{"formula": "reaction Al(Me-amd)Cl2* → Al(Me-amd)Cl* + Cl* on Al-terminated Ni2Al3(10-11)", "case": "Me-amd: N,N'-dimethylacetamidinate", "xc": "rev-vdW-DF2", "remark": "the barrier may be far too high, as the path may not begin at the reactant's lowest pose", "Al-Cl distance in the transition state (breaking bond) [Å]": 3.33, "magnitude of the transition state's imaginary frequency (rigid slab) [cm-1]": 41, "net Bader charge on the adsorbate in the transition state [e]": -1.78, "zero-point correction to the forward barrier [eV]": 0.00}
{"formula": "decomposition of Al(CH3)2Cl* to Al(CH3)2* + Cl* over Al/Sc-terminated Al3Sc(111) in the presence of coadsorbed N(CH3)2 (4.3 nm⁻²)", "case": "1.16 nm² cell", "xc": "rev-vdW-DF2", "remark": "the barrier may be far too high, as the path may not begin at the reactant's lowest pose; the surface itself rearranges; the layer rearranges into a higher form than its reference, and a lower one may exist; a lower path, on which other bonds change too, may exist", "Al-Cl distance in the transition state (breaking bond) [Å]": 2.84, "magnitude of the transition state's imaginary frequency (rigid slab) [cm-1]": 37, "net Bader charge on the adsorbate in the transition state [e]": -0.18, "zero-point correction to the forward barrier [eV]": -0.01}